At the r2SCAN+rVV10 with HSE06 band edges level, chromium (110) on β-YF3-structured yttrium fluoride (001) shows an n-type Schottky barrier height of 3.47 eV.

According to r2SCAN+rVV10 with HSE06 band edges, Pnnm RuAs2(010) on P63mc InN(10-10) has an E$_{v}$(RuAs$_{2}$) - E$_{v}$(InN) of 0.42 eV and an E$_{c}$(RuAs$_{2}$) - E$_{c}$(InN) of 0.73 eV.

At the r2SCAN+rVV10 with HSE06 band edges level, the magnesium tetraboride (101) [Pnma]/Ba$_{5}$Sb$_{4}$ (001) [Cmce] interface shows an E$_{v}$(MgB$_{4}$) - E$_{v}$(Ba$_{5}$Sb$_{4}$) of 0.54 eV and an E$_{c}$(MgB$_{4}$) - E$_{c}$(Ba$_{5}$Sb$_{4}$) of 0.50 eV.

According to r2SCAN+rVV10, a tungsten (100) [Im$\bar{3}$m]/lead sulfide (100) [Fm$\bar{3}$m] junction has a shortest distance across the interface of 2.40 Å and an interfacial dipole of 0.13 eV.

According to r2SCAN+rVV10, a magnesium aluminate (100) [Fd$\bar{3}$m]/titanium nitride (100) [Fm$\bar{3}$m] junction (remark: this method missed its lab check) has an out-of-plane static dielectric constant of the film of 7.97.

At the r2SCAN+rVV10 level, Ru(0001) on HfO2(210) (polar orthorhombic hafnia structure) shows an interface distance d$_{int}$ of 1.78 Å.

According to a dielectric-dependent hybrid + spin-orbit coupling, β-Al1.25In0.25Ga0.5O3/β-Al1.5Ga0.5O3 on β-Al1.5Ga0.5O3(001) has an E$_{c}$(β-Al$_{1.5}$Ga$_{0.5}$O$_{3}$) - E$_{c}$(β-Al$_{1.25}$In$_{0.25}$Ga$_{0.5}$O$_{3}$) of 0.761 eV, a calculated band gap E$_{g}$ of β-Al$_{1.25}$In$_{0.25}$Ga$_{0.5}$O$_{3}$ of 6.086 eV and a calculated band gap E$_{g}$ of β-Al$_{1.5}$Ga$_{0.5}$O$_{3}$ of 7.041 eV.

At the r2SCAN level, Pt in place of Ni at the interface of NiGe(101) on Ge(111) (1.79×10¹⁴ per cm²) (remark: an idealized interface; this method failed its lab check) shows a ΔE$_{seg}$ (NiGe bulk → interface) of -0.28 eV and a dopant-induced shift of the electron Schottky barrier of -0.03 eV.

At the r2SCAN+rVV10 with HSE06 band edges level, a bilayer with ZrSeS on top of WSSe (remark: this method failed a lab check: barrier for holes) shows an E$_{v}$(WSSe) - E$_{v}$(ZrSeS) of 0.988 eV.

According to HSE06, the AlInP$_{2}$ (112) [P$\bar{4}$m2] [zincblende (110)]/AlGaAs$_{2}$ (100) [P$\bar{4}$m2] [zincblende (110)] interface, lattice match 3 (remark: not checked against measurements) has an E$_{v}$(AlInP$_{2}$) - E$_{v}$(AlGaAs$_{2}$) of -0.39 eV and an E$_{c}$(AlInP$_{2}$) - E$_{c}$(AlGaAs$_{2}$) of 0.03 eV.

According to r2SCAN+rVV10 with HSE06 band edges, the TiP$_{2}$S$_{6}$ (110) [Fdd2]/indium monoselenide (0001) [P6$_{3}$/mmc] interface has an E$_{v}$(TiP$_{2}$S$_{6}$) - E$_{v}$(InSe) of -1.30 eV and an E$_{c}$(TiP$_{2}$S$_{6}$) - E$_{c}$(InSe) of -0.10 eV.

At the r2SCAN+rVV10 level, a CdZnTe$_{2}$ (001) [P$\bar{4}$m2] [zincblende (100)]/copper aluminum ditelluride (001) [I$\bar{4}$2d] junction, lattice match 2 shows a work of separation per unit interface area of 1.70 J/m^2, a minimum film–substrate interatomic distance of 2.56 Å and an interfacial dipole of 0.04 eV.

According to r2SCAN+rVV10, an antimony telluride (0001) [R$\bar{3}$m]/copper(I) iodide (0001)A [P6$_{3}$mc] junction has a work of separation per unit area of 0.44 J/m^2, a shortest distance across the interface of 2.56 Å and an interfacial dipole of -0.81 eV.

At the r2SCAN+rVV10 with HSE06 band edges level, the tantalum oxynitride (100) [P2$_{1}$/c]/zirconia (110) [Fm$\bar{3}$m] interface shows an E$_{v}$(TaON) - E$_{v}$(ZrO$_{2}$) of -0.55 eV and an E$_{c}$(TaON) - E$_{c}$(ZrO$_{2}$) of -2.47 eV.

According to r2SCAN+rVV10 with HSE06 band edges, the silicon (111) [Fd$\bar{3}$m]/rubidium chloride (100) [Fm$\bar{3}$m] interface has an E$_{v}$(Si) - E$_{v}$(RbCl) of 3.55 eV and an E$_{c}$(Si) - E$_{c}$(RbCl) of -1.63 eV.

According to r2SCAN+rVV10, CoAl(110) on Ni2Si(210) (Co2Si structure) has an interface separation energy of 3.93 J/m^2, a work of adhesion (limited to the metal's work of cohesion) of 3.93 J/m^2, a wetting angle θ of 62 degrees and an interface distance d$_{int}$ of 1.80 Å.

At the r2SCAN+rVV10 with HSE06 band edges level, a titanium trialuminide (112) [I4/mmm] contact on strontium nitride iodide (10$\bar{1}$4) [R$\bar{3}$m] (remark: this method failed a lab check: a barrier's change between two metals on one substrate) shows an n-type Schottky barrier height of 1.07 eV and a p-type Schottky barrier height of 1.73 eV.

At the r2SCAN+rVV10 level, P-43n Ag3PO4(110) on F-43m CdS(110) shows a work of separation per unit area of 0.94 J/m^2, a shortest distance across the interface of 2.19 Å and an interfacial dipole of -0.09 eV.

According to r2SCAN with HSE06 band edges, aluminum phosphide (001) with a Pd$_{5}$B$_{2}$ overlayer (remark: this method failed its lab check) has an n-type Schottky barrier height of 0.90 eV and a p-type Schottky barrier height of 1.36 eV.

At the a dielectric-dependent hybrid + spin-orbit coupling level, the calcium hafnate/KTa$_{0.75}$Nb$_{0.25}$O$_{3}$ heterojunction, (001) orientation, at the in-plane lattice constant of SrTiO$_{3}$ (remark: this method failed a lab check: barrier for electrons) shows an E$_{c}$(KTa$_{0.75}$Nb$_{0.25}$O$_{3}$) - E$_{c}$(CaHfO$_{3}$) of -3.114 eV.

According to r2SCAN+rVV10, a bilayer with Mo$_{0.25}$W$_{0.75}$S$_{2}$ on top of HfSeS has a binding energy E$_{b}$ of 15.80 meV/Å^2, a vertical distance between the layers of 3.353 Å and an interfacial dipole of -0.025 eV.

At the r2SCAN+rVV10 with HSE06 band edges level, Ag2BaSnSe4 (010) (I222)/Ge4As2Te7 (0001) (R-3m) shows an E$_{v}$(Ag$_{2}$BaSnSe$_{4}$) - E$_{v}$(Ge$_{4}$As$_{2}$Te$_{7}$) of -0.42 eV and an E$_{c}$(Ag$_{2}$BaSnSe$_{4}$) - E$_{c}$(Ge$_{4}$As$_{2}$Te$_{7}$) of 0.29 eV.

At the r2SCAN with HSE06 band edges level, gallium nitride (10$\bar{1}$0) with a LaIr$_{2}$ overlayer (remark: this method failed its lab check) shows an n-type Schottky barrier height of 1.51 eV and a p-type Schottky barrier height of 1.64 eV.

According to r2SCAN+rVV10 with HSE06 band edges, the SiGe (110) [F$\bar{4}$3m]/AlGaAs$_{2}$ (100) [P$\bar{4}$m2] [zincblende (110)] interface (remark: not checked against measurements) has an E$_{v}$(SiGe) - E$_{v}$(AlGaAs$_{2}$) of 0.63 eV and an E$_{c}$(SiGe) - E$_{c}$(AlGaAs$_{2}$) of -0.11 eV.